First-principles data

PBEsol predicts that BaCuGe3 (space group Fmm2) has a volume per atom of 20.5 Å³ per atom. PET-OMat-S (machine-learned potential) predicts that a neutral Fe-on-Pt antisite (site 1 of 2) in FePt3 (space group I4/mmm) (32-atom cell, Fe-rich) has a ΔEf of -0.66 eV. HSE06 gives the (100) surface of HfMoO4 (space group Cmmm) (13.4 Å film) a largest local spin magnetic moment μ_spin of 1.272 μ_B. r²SCAN gives a neutral tellurium-on-zirconium antisite defect (Te_{Zr}) (next to 12 Zr) in Zr7Te (space group Fm-3m) (32-atom cell, Zr-rich) a ΔEf of 0.14 eV. PBEsol predicts that YRhZn4 (space group F-43m) has a me* of 0.81 mₑ. HSE06 predicts that a neutral oxygen monovacancy (V_{O}) (next to 1 Si and 3 Zn) in MgZn3Si2O8 (space group Imm2) (28-atom cell) has a computed largest energy gap near the Fermi level of 2.212 eV and a computed HOMO-LUMO gap of 2.212 eV. HSE06 gives the (100) surface of CaNi4Sb2 (space group P42/mnm) (11.3 Å film) a WF of 4.01 eV. PBEsol gives FeCo4 (space group P-3m1) a K0 of 210 GPa. PBEsol predicts that a (11-20) film of Zr2InN (about 10 Å thick (on the ordered crystal's own axes)) has a DOS within ~0.2 eV of EF of 0.439 states/eV per atom. WC gives a neutral Ca-on-In antisite in CaNi2In2 (space group I4/mmm) (25-atom cell) a DOS within ~0.4 eV of EF of 0.629 states/eV per atom. r²SCAN gives TaNbN2 (space group P-3m1) a DOS within ~0.4 eV of EF of 0.275 states/eV per atom. r²SCAN gives the (11-20) surface of LaLuO3 (space group P3m1) (7.5 Å film) a conduction band minimum below the vacuum level of 1.04 eV.